Computed values

According to DFT (r2SCAN), Ag1 Cu4 Gd1 (F4̄3m) has a mean phonon frequency (Gd) of 111 cm-1, a mean phonon frequency (Cu) of 155 cm-1 and a mean phonon frequency (Ag) of 98 cm-1. According to DFT (r2SCAN), Gd1 O6 Y3 (C2) has a mean phonon frequency (Gd) of 147 cm-1, a mean phonon frequency (Y) of 197 cm-1 and a mean phonon frequency (O) of 397 cm-1. According to r2SCAN+U, manganese metasilicate (P2₁/c) has a mean phonon frequency (Mn) of 188 cm-1, a mean phonon frequency (Si) of 583 cm-1 and a mean phonon frequency (O) of 496 cm-1. According to DFT (r2SCAN), In11 Sr3 (Immm) has a mean phonon frequency (Sr) of 87 cm-1 and a mean phonon frequency (In) of 85 cm-1. At the DFT (r2SCAN) level, Ag1 Cd2 Ga1 O4 (I4̄2m) shows a mean phonon frequency (Ag) of 65 cm-1, a mean phonon frequency (Cd) of 117 cm-1, a mean phonon frequency (Ga) of 243 cm-1 and a mean phonon frequency (O) of 417 cm-1. At the DFT (r2SCAN) level, Ba2 Cu3 O5 (Immm) shows a mean phonon frequency (Ba) of 104 cm-1, a mean phonon frequency (Cu) of 194 cm-1 and a mean phonon frequency (O) of 330 cm-1. At the DFT (r2SCAN) level, CaAuAs (P63/mmc) shows a mean phonon frequency (Ca) of 144 cm-1, a mean phonon frequency (Au) of 73 cm-1 and a mean phonon frequency (As) of 147 cm-1. According to r2SCAN+rVV10, Cd1 Hg1 Te2 (P4̄m2) has a mean phonon frequency (Hg) of 58 cm-1, a mean phonon frequency (Cd) of 94 cm-1 and a mean phonon frequency (Te) of 108 cm-1. According to DFT (r2SCAN), C4 Ta1 Ti3 (Cmmm) has a mean phonon frequency (Ti) of 292 cm-1, a mean phonon frequency (Ta) of 162 cm-1 and a mean phonon frequency (C) of 598 cm-1. According to DFT (r2SCAN), Rb(HF)(H2PO4) (Pna21) has a mean phonon frequency (Rb) of 73 cm-1, a mean phonon frequency (H) of 1526 cm-1, a mean phonon frequency (P) of 629 cm-1, a mean phonon frequency (O) of 489 cm-1 and a mean phonon frequency (F) of 204 cm-1. According to DFT (r2SCAN), Cu1 F6 Y1 (R3̄) has a mean phonon frequency (Y) of 182 cm-1, a mean phonon frequency (Cu) of 292 cm-1 and a mean phonon frequency (F) of 291 cm-1. At the DFT (r2SCAN) level, Ba1 Cr1 O6 Te1 (C2) shows a mean phonon frequency (Ba) of 91 cm-1, a mean phonon frequency (Cr) of 334 cm-1, a mean phonon frequency (Te) of 243 cm-1 and a mean phonon frequency (O) of 451 cm-1. At the DFT (r2SCAN) level, Tl4V2O7 (P-3m1) shows a mean phonon frequency (Tl) of 50 cm-1, a mean phonon frequency (V) of 405 cm-1 and a mean phonon frequency (O) of 379 cm-1. At the r2SCAN+rVV10 level, C2H8CaO6P2 (C2/c) shows a mean phonon frequency (Ca) of 212 cm-1, a mean phonon frequency (H) of 1593 cm-1, a mean phonon frequency (C) of 713 cm-1, a mean phonon frequency (P) of 603 cm-1 and a mean phonon frequency (O) of 483 cm-1. At the r2SCAN+rVV10 level, Cd1 Hg2 Se2 Te1 (Cmc2₁) shows a mean phonon frequency (Hg) of 57 cm-1, a mean phonon frequency (Cd) of 96 cm-1, a mean phonon frequency (Te) of 109 cm-1 and a mean phonon frequency (Se) of 145 cm-1. At the r2SCAN+U level, O4 V2 Zn1 (I4₁/a) shows a mean phonon frequency (Zn) of 188 cm-1, a mean phonon frequency (V) of 294 cm-1 and a mean phonon frequency (O) of 467 cm-1.